DFT results

r2SCAN+rVV10 predicts that the head-to-tail 90° domain wall on (101) in polar orthorhombic (Pca21) HfO2 (a twin that exchanges a and c, by the operation (c,-b,a)) (remark: not checked against measurements) has a wall energy of 663.3 mJ/m², a barrier for the whole wall to move one step (with oxygen staying in its cation tetrahedron) of 87.9 mJ/m², a field that removes the barrier for the whole wall to move at 0 K (with oxygen staying in its cation tetrahedron) of 10 MV/cm, a change in polarization across the wall (with oxygen staying in its cation tetrahedron) of 75.0 μC/cm² and an expansion across the wall of 3 pm.

LDA on r2SCAN+rVV10 geometries predicts that the (010) 180° domain wall in orthorhombic Pca21 ZrO2 (with the tetragonal pattern reversed and the polar layers in register, which is locally Pbca, at +1% biaxial strain across the polar axis) (remark: not checked against measurements) has a wall energy of -13.4 mJ/m² and a barrier for the whole wall to move one step (with oxygen crossing the cation plane) of 204.6 mJ/m².

PBEsol on r2SCAN+rVV10 geometries predicts that the 180° domain wall on (010) in polar orthorhombic (Pca21) Zr0.821Ce0.179O2 (with the tetragonal pattern reversed and the polar layers in register, which is locally Pbca, one random arrangement of 168 sites) (remark: not checked against measurements) has a wall energy of -9 mJ/m² and a mean barrier for the wall to move one step, held flat (with oxygen crossing the cation plane) of 271 mJ/m².

PBEsol predicts that a 180° ferroelectric domain wall lying in the (31-40) plane of wurtzite CdS (an IDB* with a kink every 3½ cells, whose step moves those kinks, at +3% biaxial strain across the polar axis) (remark: not checked against measurements) has a wall energy of 88.2 mJ/m², a barrier for the whole wall to move one step of 35.1 mJ/m² and a change in polarization across the wall of 96.1 μC/cm².

r2SCAN+rVV10 gives the 180° domain wall on (10-10) in wurtzite Al0.917Sc0.083N (the zigzag inversion boundary IDB*, one random arrangement of 216 sites) (remark: not checked against measurements) a wall energy of 214 mJ/m² and a mean barrier for the wall to move one step, held flat of 512 mJ/m².

r2SCAN predicts that the 180° domain wall on (100) in tetragonal PbTiO3 (at -2% biaxial strain across the polar axis) (remark: not checked against measurements) has a wall energy of 364 mJ/m², a barrier for the whole wall to move one step of 704.9 mJ/m² and a change in polarization across the wall of 254.0 μC/cm².

HSE06 on r2SCAN+rVV10 geometries predicts that the 180° (11-20) wall in R3c-structured LiNbO3 (the Y wall, at +3% biaxial strain across the polar axis) (remark: not checked against measurements) has a wall energy of 182.2 mJ/m² and a barrier for the whole wall to move one step of 31.2 mJ/m².

HSE06 on r2SCAN+rVV10 geometries gives a 180° ferroelectric domain wall lying in the (10-10) plane of wurtzite CdSe (the zigzag inversion boundary IDB*, at +3% biaxial strain across the polar axis) (remark: not checked against measurements) a wall energy of 67.3 mJ/m² and a barrier for the whole wall to move one step of 132.0 mJ/m².

r2SCAN+rVV10 predicts that a 180° ferroelectric domain wall lying in the (10-10) plane of wurtzite Al0.750Mg0.167Ta0.083N (the zigzag inversion boundary IDB*, one random arrangement of 216 sites) (remark: not checked against measurements) has a wall energy of 188 mJ/m² and a mean barrier for the wall to move one step, held flat of 328 mJ/m².

r2SCAN predicts that a 180° ferroelectric domain wall lying in the (11-20) plane of wurtzite ZnO (the armchair inversion boundary, at +2% biaxial strain across the polar axis) (remark: not checked against measurements) has a wall energy of 165.8 mJ/m², a barrier for the whole wall to move one step of 98.7 mJ/m² and a change in polarization across the wall of 152.3 μC/cm².

HSE06 on r2SCAN+rVV10 geometries gives the 180° (10-10) wall in R3c-structured LiTaO3 (the X wall) (remark: not checked against measurements; the cell's two walls differ) a wall energy of 80.9 mJ/m² and a barrier for the whole wall to move one step of 9.5 mJ/m².

LDA on r2SCAN+rVV10 geometries gives a 180° ferroelectric domain wall lying in the (11-20) plane of wurtzite Ga0.750Sc0.250N (the armchair inversion boundary, one random arrangement of 240 sites) (remark: not checked against measurements) a wall energy of 294 mJ/m² and a mean barrier for the wall to move one step, held flat of 211 mJ/m².

r2SCAN predicts that a 180° ferroelectric domain wall lying in the (10-10) plane of wurtzite InN (the zigzag inversion boundary IDB*) (remark: not checked against measurements; one structure has almost no gap) has a wall energy of 207.7 mJ/m² and a barrier for the whole wall to move one step of 356.7 mJ/m².

r2SCAN+rVV10 predicts that a 180° ferroelectric domain wall lying in the (10-10) plane of wurtzite Ga0.500Sc0.500N (the zigzag inversion boundary IDB*, one random arrangement of 216 sites) (remark: not checked against measurements) has a wall energy of 178 mJ/m² and a mean barrier for the wall to move one step, held flat of 164 mJ/m².

HSE06 on r2SCAN+rVV10 geometries gives a 180° ferroelectric domain wall lying in the (10-10) plane of wurtzite MgS (the zigzag inversion boundary IDB*, at +3% biaxial strain across the polar axis) (remark: not checked against measurements) a wall energy of 58.1 mJ/m² and a barrier for the whole wall to move one step of 120.3 mJ/m².

r2SCAN+rVV10 predicts that a 180° ferroelectric domain wall lying in the (11-20) plane of wurtzite Al0.958B0.042N (the armchair inversion boundary, one random arrangement of 240 sites) (remark: not checked against measurements) has a wall energy of 310 mJ/m² and a mean barrier for the wall to move one step, held flat of 285 mJ/m².